formula, space group, case, functional, remark, result
ferroelectric orthorhombic ZrO2, -, Zn substitutional on Zr (ZnZr), HSE06, -, most positive thermodynamically stable charge state 2 e; lowest stable defect charge state -2 e
otherwise H-covered Si(110), -, "reaction GeCl4(g) → GeCl3* + Cl* (dissociative adsorption) at two top atoms that face each other across a trough (bare Si and bare Si), 1.25 nm² cell", transition-state theory on HSE06-D3(BJ)//r2SCAN+rVV10, r2SCAN+rVV10 missed its lab check on barriers, "log₁₀ of the first-order rate constant for reaction from the adsorbed state, in s⁻¹, at 1000 °C 12.5"
Al(CH3)ClI* → Al(CH3)Cl* + I* over the clean Al-terminated D023-ZrAl3(110) surface, -, -, harmonic transition-state theory on r2SCAN+rVV10//rev-vdW-DF2, "the same calculation in rev-vdW-DF2 missed its lab check on barriers; no saddle, as the path falls straight to the products", "lg(k_fwd/s⁻¹) at 200 °C 13.0; lg(k_fwd/s⁻¹) at 300 °C 13.0; lg(k_fwd/s⁻¹) at 400 °C 12.9; log10(k_rev/s⁻¹) at 300 °C, per site at unit coverages 11.0; log10 of the reaction probability per incident gas molecule at 300 °C 0.0"
amorphous In-Ga-Zn-O (In:Ga:Zn = 2:1:2), -, "Ga atom (bonded to 4 O at 1.80 to 1.88 Å), defect-free quenched configuration #6", LAK on r2SCAN geometries, such values missed their lab check; a learned potential made the glass, nuclear quadrupole coupling constant C_Q of ⁷¹Ga -16.0 MHz
the reactant complex of the gas-phase protolysis Nb(OH)3Cl2 + H2O → Nb(OH)4Cl + HCl, -, singlet, PW6B95-D3(BJ)//ωB97X-D3(BJ), not checked against measurements, enthalpy relative to the separated reactants at 298 K -54.3 kJ mol⁻¹
amorphous In-Ga-Zn-O (In:Ga:Zn = 2:3:1), -, "O atom (neighbours Ga at 1.94 Å (which has 5 O), In at 2.14 Å (6 O), Zn at 2.14 Å (4 O), In at 2.17 Å (6 O); 4.0 Å from the defect) at an O vacancy holding one H (charge +1; as H on metal; the missing O was bonded to 2 Ga and 1 Zn; nearest metals Ga at 1.7 Å, Ga at 1.7 Å, Zn at 2.6 Å, Ga at 3.5 Å and Zn at 3.5 Å)", HSE06 on r2SCAN geometries, such values missed their lab check; a learned potential made the glass; includes a lasting rearrangement of the glass, NQCC C_Q for ¹⁷O -1.93 MHz; η_Q 0.71
amorphous In-Ga-Zn-O (In:Ga:Zn = 4:2:3), -, nearest metal to an H on metal at an O vacancy holding one H (charge -1; with two electrons trapped on metals), r²SCAN, "such values missed their lab check, which had only other elements; a learned potential made the glass; most sites may ionize in a larger cell; some sites include a lasting rearrangement of the glass; most sites are probably less stable than at charge +1", site-averaged magnitude of C_Q for ¹¹⁵In (6 sites with In in that position) 228 MHz; minimum magnitude of the ¹¹⁵In quadrupolar coupling constant C_Q over 6 In sites 153 MHz; ¹¹⁵In C_Q magnitude (max. of 6 In sites) 320 MHz; 1σ scatter of absolute ¹¹⁵In C_Q values over 6 sites occupied by In 69 MHz
NiCp2 adsorbed on Ni/Si-terminated NiSi(111) precovered with 5.2 Cl per nm², -, in-plane cell area 1.54 nm², RPBE//rev-vdW-DF2, "the same calculation in rev-vdW-DF2 missed its lab check on clean surfaces; the layer rearranges into a higher form than its reference, and a lower one may exist; the search may have missed a lower arrangement of the layer", energy of adsorption (negative = exothermic) 0.48 eV; coverage-induced change in adsorption energy from the clean surface (positive if weaker) 1.15 eV
single O vacancy in the near-interface region of an amorphous SiO2/(010)-oriented β-Ga2O3 structure, -, "5.8 Å from interface 1 in a-SiO2, coordinated by 2 Si", HSE06, one site in one model; includes a wider rearrangement of the stack; not converged with the cell's size; this method missed its lab check, defect effective U parameter centered on charge state +1 -1.37 eV
polar orthorhombic HfO2, Pca2_1, "pair made of a Mg substitutional on Hf and an interstitial H atom (Mg(Hf)–H(i)), charge 0, spin 1/2, about C1 symmetry, nucleus: Hf with 7 O at 2.02 to 2.27 Å, 2.27 Å from the atom with the most spin", r2SCAN on HSE06 geometries, this charge is never the stable one; the electron may be partly the host's own, spin density integrated over the atom's Voronoi cell -0.011 electrons
In-Ga-O in the amorphous phase (In:Ga at. ratio 1:1), -, "O atom (bonded to 2 In and 1 Ga; 3.83 Å from the defect) at an O vacancy holding one H (charge +1; as H on metal; the missing O was bonded to 1 In and 2 Ga; nearest metals Ga at 1.9 Å, In at 2.3 Å, Ga at 2.8 Å, In at 3.5 Å and In at 3.6 Å)", LAK on r2SCAN geometries, such values missed their lab check; a learned potential made the glass, NQCC C_Q for ¹⁷O 4.40 MHz
Hf(NH3)Br(a) → Hf(NH2)Br(a) + H(a) on HfN(100)-Hf/N, -, -, r2SCAN+rVV10//rev-vdW-DF2, this method puts whole depositions too far uphill, "energy change of the surface reaction, each species adsorbed on its own -1.98 eV"
otherwise clean GaAs(111)A-2×2, -, "reaction H2(g) + CH3* → H* + CH4(g) (exchange with a surface group; the molecule's H atom bonds to the surface group's C atom, and the rest of the molecule stays on the surface) at a surface Ga atom, a neighbouring As bears H, 1.66 nm² cell", rev-vdW-DF2//r2SCAN+rVV10, not checked against measurements, "adsorption energy prior to reaction, negative for binding -0.05 eV; net reaction energy including product desorption, from separated reactants to separated products -0.30 eV; reaction energy from separated reactants to adsorbed products, before desorption -0.42 eV; energy needed to release the adsorbed product into the gas phase 0.12 eV"
In-Ga-O in the amorphous phase (In:Ga at. ratio 2:1), -, "O atom (bonded to 2 In and 2 Ga; 3.42 Å from the defect) at interstitial H (charge -1; as a hydroxyl; nearest metals In at 2.4 Å, In at 2.5 Å, In at 2.5 Å, In at 2.9 Å and Ga at 3.2 Å)", LAK on r2SCAN geometries, "such values missed their lab check; a learned potential made the glass; it may ionize in a larger cell; metals trap two of the electrons, and in HSE06 such forms are almost never as stable as charge +1; includes a lasting rearrangement of the glass", NQCC C_Q for ¹⁷O -2.15 MHz
gas-phase proton-transfer reaction W(CH3O)Cl5 + CH3OH → W(CH3O)2Cl4 + HCl, -, -, ωB97M-V//ωB97X-D3(BJ), this method missed its lab check on transition metals' reaction enthalpies, "Δ_rH(298 K) -63.9 kJ mol⁻¹; Δ_rG(100 °C, 1 bar) -51.8 kJ mol⁻¹; Δ_rG(200 °C, 1 bar) -48.6 kJ mol⁻¹; Δ_rG(300 °C, 1 bar) -45.5 kJ mol⁻¹; Δ_rG(400 °C, 1 bar) -42.6 kJ mol⁻¹"
single Cd atom on freestanding monolayer 1H-MoTe2 with a V_Mo defect, -, -, HSE06+rVV10 on r2SCAN+rVV10 geometries, not checked against measurements; a trap on the path costs more to leave; assumes that the spin changes freely, cross-layer diffusion barrier starting at the landing site 0.37 eV
Mn on the Co sublattice at the coincidence-site interface of B20 CoSi(001) and O-terminated α-quartz SiO2(0001), -, "solute replacing the most open Co atom, one per 1.54 nm², 8:7 surface-cell coincidence, 0° rotation, strain on SiO2 2.9% and 1.8%", r²SCAN, "not checked against measurements; an idealized interface, with no sites tried inside the SiO2; the partner has distorted; r2SCAN probably overstates its magnetism; the host has moments that may be an artifact; the interface was relaxed in a higher electronic state", energy change on moving the solute from a substitutional site in bulk CoSi to the segregation site -1.13 eV
HCOOH* → COOH* + H* on Mo(321) already carrying 3.6 × 10¹⁴ N(CH3)2/cm², -, in-plane cell area 1.11 nm², harmonic transition-state theory on rev-vdW-DF2, this method missed its lab check on clean surfaces' barriers, "lg(k_fwd/s⁻¹) at 200 °C 12.4; lg(k_fwd/s⁻¹) at 300 °C 12.5; lg(k_fwd/s⁻¹) at 400 °C 12.7; log10(k_rev/s⁻¹) at 300 °C, per site at unit coverages 4.0"
In2O3 with an amorphous structure, -, "In atom (bonded to 6 O; 3.58 Å from the defect) at interstitial H (charge -1; as a hydroxyl; nearest metals In at 2.5 Å, In at 2.6 Å, In at 2.8 Å, In at 2.9 Å and In at 3.3 Å)", r²SCAN, "such values missed their lab check, which had only other elements; a learned potential made the glass; it may ionize in a larger cell; metals trap two of the electrons, and in HSE06 such forms are almost never as stable as charge +1", quadrupole coupling constant C_Q of ¹¹⁵In 84 MHz; η_Q 0.88
O vacancy with added H near the interface of monoclinic HfO2(001) on amorphous SiO2, -, "interface 1, 2.5 Å deep in the monoclinic HfO2", HSE06, one site in one model; a metastable level; a nearby site is lower; a lower state of another sort isn't counted; this method missed its lab check, +1/0 transition energy with respect to the valence-band top of monoclinic HfO2 4.68 eV
gaseous MgCp(iPr), -, name: (cyclopentadienyl)(isopropyl)magnesium, ωB97X-D3(BJ), -, center-to-ligand d_min(Mg–C) 2.095 angstrom; maximum centre-to-ligand Mg–C distance 2.322 angstrom; carbon–magnesium–cyclopentadienyl angle 179 deg
O_3≡Si• defect near the SiO2/Si(001) interface (model 2), -, "2.6 Å into the amorphous SiO2 from interface 1, total charge 0, reaction: Si-Cl + H2O → Si-OH + HCl", r²SCAN, "one path at one site in one model; only H's modes are counted, with one too many at the saddle; not checked against measurements", "zero-point energy correction to the forward activation energy, with hydrogen -0.003 eV; forward-barrier shift from zero-point motion with deuterium -0.002 eV; change in reverse barrier height due to zero-point energy, H case 0.105 eV; zero-point energy correction to the reverse barrier for deuterium 0.074 eV; ZPE correction to the reaction energy (H) -0.108 eV; ZPE correction to the reaction energy (D) -0.076 eV"
"clean Ge(001)-(2×1) surface, ε_xx = ε_yy = −3.0%", -, "reaction Si2H6(g) → SiH3* + SiH3* (dissociative adsorption; the two halves go to the two atoms of one dimer) at whichever two nearby dimer atoms give the lowest path (bare Ge and bare Ge), A = 2.41 nm² per surface cell", HSE06-D3(BJ)//r2SCAN+rVV10, r2SCAN+rVV10 missed its lab check on barriers; a lower path may exist, activation energy with respect to the adsorbed reactant 1.04 eV; saddle-point energy relative to the separated reactants 0.32 eV; reverse barrier 2.43 eV; overall energy barrier (largest rise from any state to a later one) 1.04 eV
alpha-quartz SiO2, P3221, "Ge on Si's site next to interstitial Na, charge 0, spin 1/2, about C1 symmetry, nucleus: O with 1 Si at 1.59 Å and 1 Ge at 1.82 Å, 1.82 Å from the atom with the most spin", DD-PBE0 on HSE06 geometries, this charge is never the stable one, Fermi contact hyperfine coupling a_iso of ¹⁷O -134 MHz; electron–nuclear dipolar coupling constant T for ¹⁷O (A∥ = A_iso + 2T) -27.4 MHz; spin density integrated over the atom's Voronoi cell 0.164 electrons